Simulation summary

CdHg4S2Se3 in Imm2 by DFT (LDA) -> formation energy per atom -0.30 eV/atom
Cs3Te4V in #217 by r²SCAN+D3(BJ)-ATM -> formation energy per atom -0.92 eV/atom
Al4Fe5Si in #123 by DFT-r2SCAN (remark: doubtful: it includes the strain energy of another functional's geometry) -> formation energy per atom -0.16 eV/atom
CoMo3Pt4 in #35 by MACE-MPA-0 (machine-learned potential) -> formation energy per atom -0.15 eV/atom
AlLiSe2 in #122 by DFT-r2SCAN (remark: doubtful: it includes the strain energy of another functional's geometry) -> formation energy per atom -1.26 eV/atom
Li4CaBi2 in R-3m by DFT (LDA) (remark: doubtful: it includes the strain energy of another functional's geometry) -> formation energy per atom -0.72 eV/atom
BrCrI2 in #63 by rVV10 (remark: not the ground state) -> formation energy per atom -0.85 eV/atom
BiO4V in #63 by optPBE-vdW -> formation energy per atom -2.14 eV/atom
GaSBr in Amm2 by RPA@r²SCAN -> formation energy per atom -0.81 eV/atom
Pb2CdBr6 in P-31m by r²SCAN+rVV10 -> formation energy per atom -1.22 eV/atom
Ge2SSe in R3m by rVV10 -> formation energy per atom -0.30 eV/atom
Al2GaN4Sc in #1 by DFT-r2SCAN -> formation energy per atom -1.38 eV/atom
C28H32CdO9 in #5 by r²SCAN+D4 (remark: doubtful: it includes the strain energy of another functional's geometry) -> formation energy per atom -0.38 eV/atom
Mg2ScPt9 in R-3m by DFT-r2SCAN (remark: doubtful: it includes the strain energy of another functional's geometry) -> formation energy per atom -0.57 eV/atom
K2SrTa2O7 in I4/mmm by DFT-r2SCAN -> formation energy per atom -3.01 eV/atom
AcNaPb2S4 in #67 by DFT-HSE06 -> formation energy per atom -1.26 eV/atom
Gd2Ni8SiGe in Immm by DFT-r2SCAN -> formation energy per atom -0.51 eV/atom
CdHg2Te4Zn in #160 by DFT-r2SCAN -> formation energy per atom -0.36 eV/atom
AgLa4O7 in #12 by BEEF-vdW (remark: doubtful: it includes the strain energy of another functional's geometry) -> formation energy per atom -2.96 eV/atom
GeLiLuPd in #216 by optB86b-vdW -> formation energy per atom -0.72 eV/atom
Cu3Pd5 in #123 by r²SCAN+SOC -> formation energy per atom -0.09 eV/atom
Be2Cs2F8Sr in #166 by DFT-HSE06 -> formation energy per atom -3.43 eV/atom
rhombohedral Lu6MoO12 by DFT-r2SCAN -> formation energy per atom -3.57 eV/atom
PtS8Sn2Ta in #10 by r²SCAN+rVV10 -> formation energy per atom -0.66 eV/atom
GePb3 in #59 by DFT (LDA) (remark: doubtful: it includes the strain energy of another functional's geometry) -> formation energy per atom 0.29 eV/atom
BiCl6InLi2 in #148 by DFT-r2SCAN -> formation energy per atom -1.47 eV/atom
NaHSe in P4/nmm by N12 (remark: doubtful: it includes the strain energy of another functional's geometry) -> formation energy per atom -0.47 eV/atom [measured: NaHSe (II, R-3m): formation enthalpy = -116.3 kJ/mol, or -0.4018 eV/atom]
Co4FeSi in #12 by DFT-PBEsol -> formation energy per atom -0.20 eV/atom
HfMnRhFe in F-43m by OFR2 -> formation energy per atom -0.33 eV/atom
AgGaPd4 in #65 by DFT-r2SCAN -> formation energy per atom -0.30 eV/atom
GaSiTe3 in #12 by r²SCAN+D3(BJ) -> formation energy per atom -0.18 eV/atom
Al4As3Sb in #38 by WC (remark: doubtful: it includes the strain energy of another functional's geometry) -> formation energy per atom -0.35 eV/atom